{"formula": "SiH2Br2(ads) on Mo3Si(110) with Si termination", "xc": "rev-vdW-DF2", "remark": "some starts fell apart, so it may be short-lived", "ΔE_ZPE upon adsorption [eV]": -0.02, "net QTAIM charge on the adsorbate [e]": -0.50, "adsorbate-induced work function change, one adsorbate per 1.35 nm² [eV]": 0.28, "upper end of the adsorbate's harmonic vibrational spectrum [cm⁻¹]": 1511}
{"formula": "carbon-doped oxide (SiCOH) with two CH3 for every three Si (amorphous Si27C18O45H54 model)", "case": "reaction Si-O + H2S → Si-SH + H-O of one molecule with one Si-O bond, after reaction at a typical Si–O bond with length 1.63 Å and Si–O–Si angle 148°, attacked Si initially having 3 O and 1 C neighbors, leaving O having 2 Si", "xc": "r²SCAN+rVV10", "remark": "the glass is a bond-switching model", "Si–O distance for the scissile bond (attacked to departing atom) [angstrom]": 3.26, "distance between the attacked Si and the S of the molecule [angstrom]": 2.12, "S(molecule)–H(transferred) distance [angstrom]": 4.02, "internuclear distance r from the migrating H to the leaving-group O [angstrom]": 0.97}
{"formula": "AlN with dual cation substitution by Ca (12.5%) and Zr (12.5%) in the layered-hexagonal (h-BN-type) phase, layers held planar", "case": "zero stress, one Al36Ca6Zr6N48 special quasirandom structure (SQS)", "xc": "HSE06 on r²SCAN+rVV10 geometries", "remark": "this method missed its lab check", "computed Eg (counting any defect levels) [eV]": 2.33}
{"formula": "gas-phase reaction In(CH3)3 + HI → In(CH3)2I + CH4", "xc": "ωB97X-D3(BJ)", "298 K reaction entropy at 1 bar [J/(mol K)]": -19.1, "zero-point energy correction to the reaction enthalpy [kJ mol⁻¹]": 14.6}
{"formula": "reactant complex of the gas-phase abstraction Mo((CH3)3CN)2(N(CH3)2)2 + H → Mo(CH3C(CH2)(CH3)N)((CH3)3CN)(N(CH3)2)2 + H2", "case": "spin doublet", "xc": "PW6B95-D3(BJ)//ωB97X-D3(BJ)", "remark": "not checked against measurements", "enthalpy minus the summed enthalpies of the isolated reactants, all at 298 K [kJ mol⁻¹]": -48.5}
{"formula": "Si(111) surface with each topmost Si atom bonded to one H atom", "case": "etch step (*Si)3SiBr + HF(g) → (*Si)2SiBrF + *SiH (HF breaking the Si-Si back bond), in-plane cell area of 1.15 nm²", "xc": "r²SCAN+rVV10", "remark": "not checked against measurements", "reactant adsorption energy (negative if bound) [eV]": -0.23}
{"formula": "one Ga atom on free-standing pristine monolayer 1H-MoS2", "case": "where it lands", "xc": "r²SCAN+rVV10", "QB(Ga) [e]": 0.68, "shortest Ga-S distance [angstrom]": 2.65}
{"formula": "surface reaction CH3C* + O* ⟶ CH2C* + OH* on the Rh(211) slab", "xc": "r²SCAN+rVV10//rev-vdW-DF2", "remark": "not checked against measurements; the slab's lower magnetic state isn't used", "reaction energy with each species adsorbed separately [eV]": -0.32}